Calculated properties

[DFT (r2SCAN)] triclinic Ag3AuIn3O8 [P-1]: distance to the next valence band of its spin = 0.11 eV
[DFT (r2SCAN)] hexagonal Sr6CrN5 [P63/mcm]: distance to the next valence band of its spin = 0.00 eV
[r2SCAN+U] orthorhombic Cs2ZnCoO4 [Fddd]: distance to the next valence band of its spin = 0.01 eV
[DFT (r2SCAN)] GdBe3As3 [R-3]: distance to the next valence band of its spin = 0.00 eV
[r2SCAN+rVV10] tetragonal RbCmSe4 [P4/nbm]: distance to the next valence band of its spin = 0.56 eV
[r2SCAN+U] triclinic BiFeVO5 [P-1]: distance to the next valence band of its spin = 0.03 eV
[r2SCAN+U+rVV10] NaHgMnCl5 [C2/c]: distance to the next valence band of its spin = 0.00 eV
[r2SCAN+U] monoclinic FeMoO4 [P21/c]: distance to the next valence band of its spin = 0.00 eV
[DFT (r2SCAN)] monoclinic Rb2K3OsO6 [C2/m]: distance to the next valence band of its spin = 1.31 eV
[r2SCAN+rVV10] triclinic C12H20Cl8N2Ni3O2 [P-1]: distance to the next valence band of its spin = 0.05 eV
[r2SCAN+rVV10] monoclinic Pb2PaBr8 [C2/m]: distance to the next valence band of its spin = 1.95 eV, distance to the valence top of the other spin = 1.96 eV
[r2SCAN+rVV10] RbAgYCl6 [C2]: distance to the next valence band of its spin = 0.20 eV
[r2SCAN+U] rhombohedral Rb4La3CeO8 [R-3m]: distance to the next valence band of its spin = 2.81 eV, distance to the valence top of the other spin = 2.82 eV
[r2SCAN+U] monoclinic FeIF3 [P21/c]: distance to the next valence band of its spin = 0.22 eV
[r2SCAN+U+rVV10] tetragonal Cs2MnBr2Cl4 [I4/mmm]: distance to the next valence band of its spin = 0.00 eV
[r2SCAN+U] triclinic Rb7GdFe6O2(PO4)8 [P-1]: distance to the next valence band of its spin = 0.12 eV, distance to the valence top of the other spin = 0.11 eV